DFT results

1. amorphous InGaZnO4, O atom (bonded to 1 Ga and 3 Zn; 2.26 Å from the defect) at an O vacancy (charge +2; the missing O was bonded to 1 In, 1 Ga and 2 Zn; nearest metals Ga at 2.0 Å, Zn at 2.1 Å, Zn at 2.2 Å, In at 2.4 Å and Ga at 3.5 Å): LAK on r2SCAN geometries (remark: such values missed their lab check; a learned potential made the glass) quadrupole coupling C_Q of ¹⁷O -3.16 MHz